DFT results

## NbRh [P2/m, No. 10], 12 GPa
PET-OMat-S (machine-learned potential) results
remark: without LO-TO splitting
highest-frequency Γ mode without LO–TO splitting: 237 cm-1

## Ba₂ZrSnN₄ [I-4, No. 82]
DFT-PBEsol results
remark: without LO-TO splitting
highest-frequency Γ mode without LO–TO splitting: 734 cm-1

## Ta4AlW5 [P4/mmm], +0.5% biaxial strain in the (001) plane
EAM (force field) results
remark: without LO-TO splitting
highest-frequency Γ mode without LO–TO splitting: 264 cm-1

## Sb₃GaP₄ [P3m1, No. 156], at the lattice parameters of In₃GaP₄
DFT-PBEsol results
remark: without LO-TO splitting
highest-frequency Γ mode without LO–TO splitting: 344 cm-1